Calculated properties

Calculations on S_O–Vac_Hf in monoclinic HfO2 (charge -1, spin 1/2, on the O site with 3 Hf at a mean 2.08 Å, about C1 symmetry, nucleus: Hf with 6 O at 1.96 to 2.24 Å and 1 S at 2.77 Å, 2.77 Å from the atom with the most spin) with DD-PBE0 on HSE06 geometries (remark: this charge is never the stable one) yield an integrated spin magnetization in the atom's Voronoi volume of 0.000 electrons.
Calculations on Ga on Si's site next to S on C's site in 4H-SiC [P63mc] (4H polytype, charge 0, spin 1/2, on the hexagonal site of C and the hexagonal site of Si, about C1 symmetry, nucleus: Si with 4 C at 1.87 to 1.89 Å, 3.1 Å from the atom with the most spin) with HSE06 (remark: may not be the lowest state of this charge; the cell is far too small for this state; sensitive to the k-mesh) yield an integrated spin magnetization in the atom's Voronoi volume of 0.016 electrons, a PAW-sphere s spin population of the atom of 0.004 electrons, a p-orbital spin population in the atom's PAW sphere of 0.003 electrons and a d-orbital spin population in the atom's PAW sphere of 0.002 electrons.